Simulation summary

Sn(AsF6)2 (space group P213) was studied in DFT (r2SCAN), where its calculated band gap equals 5.10 eV.

Within r2SCAN+rVV10, LiTl2In3F12 (space group C2, no. 5) is found to have a calculated band gap of 4.87 eV.

Within r2SCAN0, Mg8(TeO4)(SO4)7 (space group Cm) is found to have a calculated band gap of 6.73 eV.

CsAgPH (space group Pnma, no. 62) was studied in DFT (r2SCAN), where its calculated band gap equals 2.11 eV.